DFT results

harmonic transition-state theory on r²SCAN+rVV10//rev-vdW-DF2 gives cyclo[CH₂CH₂CH₂CHCHCH]* → chd* + H* on Mo(111) (chd: 1,3-cyclohexadiene) (remark: the same calculation in rev-vdW-DF2 missed its lab check on barriers) a log10 of the forward rate constant in s⁻¹ (200 °C) of 11.9, a log10 of the forward rate constant in s⁻¹ (300 °C) of 12.2, a log10 of the forward rate constant in s⁻¹ (400 °C) of 12.3 and a log10 of the backward rate constant in s⁻¹ (300 °C, per site at unit coverages) of 6.7. harmonic transition-state theory on optB88-vdW//rev-vdW-DF2 gives the reaction Ru(CH3C(CH)C(CH2)CH3)* → Ru* + CH3C(CH)C(CH2)CH3* on Ru(10-15) (remark: the same calculation in rev-vdW-DF2 missed its lab check on barriers; no saddle was found on the path) a log10 of the forward rate constant in s⁻¹ (200 °C) of 7.0, a log10 of the forward rate constant in s⁻¹ (300 °C) of 8.2, a log10 of the forward rate constant in s⁻¹ (400 °C) of 9.1 and a log10 of the backward rate constant in s⁻¹ (300 °C, per site at unit coverages) of 9.4. harmonic transition-state theory on rev-vdW-DF2 predicts that CHCOH(a) → CCOH(a) + H(a) on the Cu(111) facet (remark: this method missed its lab check on barriers) has a log10 of the forward rate constant in s⁻¹ (200 °C) of -3.9, a log10 of the forward rate constant in s⁻¹ (300 °C) of -0.8, a log10 of the forward rate constant in s⁻¹ (400 °C) of 1.3, a log10 of the backward rate constant in s⁻¹ (300 °C, per site at unit coverages) of 5.1 and a log10 of the reaction probability per collision from the gas (300 °C) of -2.0. harmonic transition-state theory on RPBE//rev-vdW-DF2 predicts that BCl₂(a) → BCl(a) + Cl(a) on the Ir(111) facet has a log10 of the forward rate constant in s⁻¹ (200 °C) of 12.2, a log10 of the forward rate constant in s⁻¹ (300 °C) of 12.3, a log10 of the forward rate constant in s⁻¹ (400 °C) of 12.4 and a log10 of the backward rate constant in s⁻¹ (300 °C, per site at unit coverages) of 6.3. harmonic transition-state theory on rev-vdW-DF2 gives the reaction Rh(acac)(CO)2* → Rh(CH3C(O)CHC(CH2)O)(CO)2* + H* on Rh(211) (acac: acetylacetonate) (remark: this method missed its lab check on barriers) a log10 of the forward rate constant in s⁻¹ (200 °C) of 8.1, a log10 of the forward rate constant in s⁻¹ (300 °C) of 8.8, a log10 of the forward rate constant in s⁻¹ (400 °C) of 9.3, a log10 of the backward rate constant in s⁻¹ (300 °C, per site at unit coverages) of 6.0 and a log10 of the reaction probability per collision from the gas (300 °C) of 0.0. harmonic transition-state theory on optB88-vdW//rev-vdW-DF2 predicts that the reaction HCO* → CO* + H* on Si-terminated hexagonal MoSi2(10-11) (remark: the same calculation in rev-vdW-DF2 missed its lab check on barriers; the saddle has no imaginary mode on a rigid slab; a much lower path may exist; the saddle is mainly another motion than the bond's breaking) has a log10 of the forward rate constant in s⁻¹ (200 °C) of 0.4, a log10 of the forward rate constant in s⁻¹ (300 °C) of 2.7, a log10 of the forward rate constant in s⁻¹ (400 °C) of 4.4 and a log10 of the backward rate constant in s⁻¹ (300 °C, per site at unit coverages) of 0.6. harmonic transition-state theory on rev-vdW-DF2 predicts that the reaction Ta(NH3)F2* → Ta(NH2)(HF)F* on N-terminated ε-TaN(10-11) (remark: this method missed its lab check on barriers; only an estimate, as no saddle converged; further bonds break past the saddle) has a log10 of the forward rate constant in s⁻¹ (200 °C) of -9.1, a log10 of the forward rate constant in s⁻¹ (300 °C) of -5.3, a log10 of the forward rate constant in s⁻¹ (400 °C) of -2.5 and a log10 of the backward rate constant in s⁻¹ (300 °C) of 3.8. harmonic transition-state theory on r²SCAN+rVV10//rev-vdW-DF2 predicts that CH₃CH* ⟶ CH₂CH* + H* at the Si-terminated (011) facet of PtSi (lattice constants b < a < c) (remark: the same calculation in rev-vdW-DF2 missed its lab check on barriers) has a log10 of the forward rate constant in s⁻¹ (200 °C) of 10.3, a log10 of the forward rate constant in s⁻¹ (300 °C) of 10.7, a log10 of the forward rate constant in s⁻¹ (400 °C) of 11.1 and a log10 of the backward rate constant in s⁻¹ (300 °C, per site at unit coverages) of 3.6. harmonic transition-state theory on optB88-vdW//rev-vdW-DF2 predicts that the reaction Al(acac)(CH3)2* → Al(CH3)2* + acac* on Al/Ir-terminated IrAl(110) (acac: acetylacetonate) (remark: the same calculation in rev-vdW-DF2 missed its lab check on barriers; a bond is so stretched that an adsorbate may be little more than its pieces; the saddle has no imaginary mode on a rigid slab; the barrier may be far too high, as the path may not begin at the reactant's lowest pose; DFT didn't follow the whole path) has a log10 of the forward rate constant in s⁻¹ (200 °C) of 0.1, a log10 of the forward rate constant in s⁻¹ (300 °C) of 2.6 and a log10 of the forward rate constant in s⁻¹ (400 °C) of 4.4. harmonic transition-state theory on r²SCAN+rVV10//rev-vdW-DF2 gives loss of one H atom from adsorbed CH₃CH₂CH₃ to the surface, forming CH₃CH₂CH₂* and H*, on Si-terminated NbSi₂(101̄2) (remark: the same calculation in rev-vdW-DF2 missed its lab check on barriers) a log10 of the forward rate constant in s⁻¹ (200 °C) of -0.3, a log10 of the forward rate constant in s⁻¹ (300 °C) of 1.8, a log10 of the forward rate constant in s⁻¹ (400 °C) of 3.2, a log10 of the backward rate constant in s⁻¹ (300 °C, per site at unit coverages) of -2.4 and a log10 of the reaction probability per collision from the gas (300 °C) of -10.8. harmonic transition-state theory on RPBE//rev-vdW-DF2 predicts that the reaction CHCHCH* → C2H2* + CH* on Ni(111) (remark: the saddle has no imaginary mode on a rigid slab; the barrier may be too low, as DFT didn't follow the whole path) has a log10 of the forward rate constant in s⁻¹ (200 °C) of 4.7, a log10 of the forward rate constant in s⁻¹ (300 °C) of 6.1, a log10 of the forward rate constant in s⁻¹ (400 °C) of 7.2 and a log10 of the backward rate constant in s⁻¹ (300 °C, per site at unit coverages) of 3.6. harmonic transition-state theory on rev-vdW-DF2 gives CH₃CH(CH₃)NC(CH₃)O(a) → CH₃CH(CH₂)NC(CH₃)O(a) + H(a) on the Co(0001) facet (remark: this method missed its lab check on barriers) a log10 of the forward rate constant in s⁻¹ (200 °C) of 5.9, a log10 of the forward rate constant in s⁻¹ (300 °C) of 7.0, a log10 of the forward rate constant in s⁻¹ (400 °C) of 7.9 and a log10 of the backward rate constant in s⁻¹ (300 °C, per site at unit coverages) of 6.4. harmonic transition-state theory on optB88-vdW//rev-vdW-DF2 predicts that the surface reaction CH₃CH₂C_ads → CH₃CHC_ads + H_ads on Al₃Sc(111), Al/Sc termination (remark: the same calculation in rev-vdW-DF2 missed its lab check on barriers) has a log10 of the forward rate constant in s⁻¹ (200 °C) of 9.1, a log10 of the forward rate constant in s⁻¹ (300 °C) of 9.8, a log10 of the forward rate constant in s⁻¹ (400 °C) of 10.4 and a log10 of the backward rate constant in s⁻¹ (300 °C, per site at unit coverages) of 5.5. harmonic transition-state theory on rev-vdW-DF2 gives the reaction cyclo[CH(SiCl)CHCHCHCH]* → (Cp)* + SiCl* on Si/Ti-terminated C54-TiSi2(131) (axes a < b < c) (remark: this method missed its lab check on barriers; an earlier saddle may be higher) a log10 of the forward rate constant in s⁻¹ (200 °C) of 10.6, a log10 of the forward rate constant in s⁻¹ (300 °C) of 11.1, a log10 of the forward rate constant in s⁻¹ (400 °C) of 11.4 and a log10 of the backward rate constant in s⁻¹ (300 °C, per site at unit coverages) of 2.2. harmonic transition-state theory on r²SCAN+rVV10//rev-vdW-DF2 gives the Ru(OH)* → RuO* + H* step on ruthenium/silicon-terminated CsCl-type RuSi(110) (remark: the same calculation in rev-vdW-DF2 missed its lab check on barriers) a log10 of the forward rate constant in s⁻¹ (200 °C) of -3.2, a log10 of the forward rate constant in s⁻¹ (300 °C) of -0.5, a log10 of the forward rate constant in s⁻¹ (400 °C) of 1.3 and a log10 of the backward rate constant in s⁻¹ (300 °C, per site at unit coverages) of 4.6. harmonic transition-state theory on r²SCAN+rVV10//rev-vdW-DF2 gives AlI₃* + CuI* → AlI₄* + Cu* on θ-CuAl₂(001) (Al termination) (remark: the same calculation in rev-vdW-DF2 missed its lab check on barriers; further bonds break past the saddle) a log10 of the forward rate constant in s⁻¹ (200 °C, per site at unit coverages) of 0.2, a log10 of the forward rate constant in s⁻¹ (300 °C, per site at unit coverages) of 2.4 and a log10 of the forward rate constant in s⁻¹ (400 °C, per site at unit coverages) of 3.9.